Computed values

| Formula | Space group | Method | Shear modulus [GPa] | Young's modulus [GPa] | Poisson ratio | Density [g/cm³] | Hydrostatic bulk modulus [GPa] | Universal anisotropy index | lab value |
|---|---|---|---|---|---|---|---|---|---|
| cubic Dy4Ir7Ge6 | Im-3m | DFT (r2SCAN) | 106 | 264 | 0.25 | 13.9 | 174 | 0.04 | - |
| hexagonal YFeO3 | P63/mmc | r²SCAN+U | 73.4 | 193 | 0.32 | 5.07 | 175 | 0.35 | YFeO3 (perovskite, Pnma): density = 5.667 g/cm³ (from unit-cell volume) |